Simulation summary

Calculations on Os migration by the interstitial mechanism in CoSi2 [Fm-3m] with optB86b-vdW on r²SCAN geometries (remark: not checked against measurements) yield a migration barrier (in all three dimensions) of 2.59 eV and a solution energy at the highest saddle (against bulk Os) of 3.11 eV.
With optB86b-vdW on r²SCAN geometries, we obtain for vacancy-assisted Zn migration in Al1 Os1 [No. 221] (on Os's site, paired with a vacancy of Os) (remark: not checked against measurements) a solute-vacancy binding energy (positive if they attract) of 0.26 eV.
With PW6B95-D3(BJ)//ωB97X-D3(BJ), we obtain for the gas-phase protolysis MoHCp(CO)3 + HI → MoCpI(CO)3 + H2 (remark: the same calculation in ωB97M-V missed its lab check on transition metals' reaction enthalpies) a reaction enthalpy at 298 K of -69.9 kJ/mol.
Calculations on the gas-phase abstraction Co(EtCp)2 + OH → Co(cyclo[C(CH2CH2)CHCHCHCH])(EtCp) + H2O with ωB97X-D3(BJ) yield a O-H distance (new bond in the second product) of 0.96 Å, a O-H Mayer bond order (new bond in the second product) of 1.00 and a Hirshfeld charge on the O in the second product of -0.33 e.
Calculations on 2H-MoTe$_2$ (space group P63/mmc) doped with 1.6×10²¹ cm⁻³ selenium occupying 6.25% of the tellurium sites (bulk layered crystal, periodic array of neutral dopants, at the undoped r2SCAN+rVV10 lattice, no spin-orbit coupling) with HSE06 on r²SCAN+rVV10 geometries (remark: not checked against measurements) yield a shift on doping of the lowest level into which the conduction band edge splits of 0.013 eV, a spectral weight of the lowest level into which the conduction band edge splits of 86 %, a shift on doping of the second-lowest level into which the conduction band edge splits of 0.139 eV and a spectral weight of the second-lowest level into which the conduction band edge splits of 11 %.
With RPBE on rescaled r²SCAN geometries, we obtain for interstitial C (C$_{i}$) diffusion in divanadium nitride [No. 162] (on the way C takes a site of N and pushes that atom out) (remark: not checked against measurements; the lowest interstitial has a host atom off its site, which may take a high barrier to reach; in the undisturbed crystal it would dissolve less, bind to vacancies more strongly and perhaps move faster) a migration barrier for diffusion along [001] (without zero-point energy) of 2.52 eV and a migration barrier for diffusion along [001] (with zero-point energy from r2SCAN) of 2.51 eV.
Calculations on a free-standing 1.13 nm thick (111) film of Pt [Fm-3m] (5 atomic layers, with 7.5 H atoms/nm² adsorbed in an ordered layer on the top face) with RPBE on rescaled PBEsol geometries (remark: this method missed its lab check on elements' work functions) yield a work function (mean of the top and bottom faces) of 5.48 eV.
With r²SCAN+rVV10, we obtain for Ga$_{Pb}$ in galena (lead sulfide) [No. 225] a Bader charge of the Ga atom (defect charge +1) of 1.32 e and a Bader charge of the Ga atom (defect charge -1) of 0.59 e.
With r²SCAN+rVV10, we obtain for the etch step (*GeH)(*Si)2Si(OH) + H2O(g) + H2O(g) → (*GeH)(*Si)Si(OH)2 + *SiH + H2O(g) (H2O breaking the Si-Si back bond, with a second H2O as the proton's relay) on hydrogen-passivated Si$_{0.5}$Ge$_{0.5}$(100)-2×1 surface with a single H bonded to every dimer atom (at the Si that starts bonded to O at 1.66, Si at 2.35, Si at 2.36 and Ge at 2.47 Å, whose 2.36 Å bond breaks, 1.22 nm² cell) (remark: one random arrangement of the alloy) a zero-point correction to the activation barrier (from the adsorbed state) of -0.13 eV, a zero-point correction to the transition-state energy (relative to the separated reactants) of 0.07 eV, a zero-point correction to the co-adsorption energy of both molecules before reaction of 0.20 eV and a zero-point correction to the reaction energy (from the separated reactants to the separated products) of 0.02 eV.
With r²SCAN+rVV10, we obtain for a neutral In atom on Si's site in H-covered Si(001)-2×1 (2.36 nm² cell) a change in the cell's outward dipole (with In in the sixth atomic layer, from the slab with In in the ninth atomic layer) of -0.13 e Å and a change in the cell's outward dipole (with In in the top atomic layer, without that site's H, from the slab with In in the ninth atomic layer) of 0.06 e Å.
Calculations on the etch step (*C)3CH + CH3(g) → (*C)3C• + CH4(g) (CH3• taking H) on fully H-terminated diamond(111) (1 ML, one H per top-layer C) (0.88 nm² cell) with RPBE//r²SCAN+rVV10 (remark: r2SCAN+rVV10 missed its lab check on barriers; semilocal DFT tends to lower or remove radicals' barriers) yield an activation barrier (from the adsorbed state) of 0.46 eV, a transition-state energy (relative to the separated reactants) of 0.48 eV and a reverse barrier (from the adsorbed products) of 0.88 eV.
Calculations on the reaction Ru(cod)(CO)3* → Ru(cyclo[CCH2CH2CHCHCH2CH2CH])(CO)3* + H* on Ru(0001) precovered with 7.5 NH per nm² (1.59 nm² cell, cod: 1,5-cyclooctadiene) with RPBE//rev-vdW-DF2 (remark: it may split as it lands; the layer has a lower arrangement that the search missed; the barrier may be too high, as the path starts above the reactants' lowest state; the saddle has no imaginary mode on a rigid slab; the reactant is unbound in this method, so this means little) yield an activation barrier from the adsorbed reactant of 1.32 eV.